Calculated properties

- C4H10Br2CuN10 [P-1], at 4 GPa: rVV10 net moment 0.04 μB/atom
- UIr<sub>2</sub>Ge<sub>2</sub> [No. 139], biaxial ε<sub>∥</sub> = +2%, (001) plane: v2-sregTM (remark: not the ground state) net moment 0.49 μB/atom
- AlB2-type CrB<sub>2</sub>: DFT-PBEsol net moment 0.00 μB/atom
- Ta<sub>2</sub>TiO<sub>6</sub> [No. 12], C2/m ordered phase, 33% dissimilar pairs: DFT-HSE06 net moment 0.11 μB/atom
- CsRb<sub>2</sub>MnO<sub>4</sub> [No. 121]: TASK net moment 0.25 μB/atom
- Fe<sub>4</sub>C<sub>3</sub>O [No. 166]: DFT-PBEsol net moment 0.37 μB/atom
- WTi<sub>2</sub>Se<sub>6</sub> [No. 162]: DFT (LDA) net moment 0.00 μB/atom
- Fe<sub>3</sub>PtNi<sub>4</sub> [No. 47], uniaxial strain ∥ [100]: -0.5%: DFT-PBEsol net moment 1.36 μB/atom
- Co<sub>3</sub>B<sub>2</sub> [No. 127], at a pressure of 6 GPa: r2SCAN-L net moment 0.22 μB/atom
- C<sub>12</sub>H<sub>20</sub>CoN<sub>2</sub>O<sub>12</sub> [No. 12]: HLE16 net moment 0.06 μB/atom
- MnTiF<sub>6</sub> [No. 225], biaxial ε<sub>∥</sub> = -1.5%, (111) plane: TASK net moment 0.62 μB/atom
- Mn<sub>3</sub>ZnC<sub>2</sub> [No. 194], magnetic moments reversed on every other (11-20) plane: DFT-PBEsol net moment 0.00 μB/atom